DFT results

Task: estimate the DFT (PBEsol) result for AlCo3 (space group Pm-3m) (spins parallel).
Answer: theoretical band gap 0.00 eV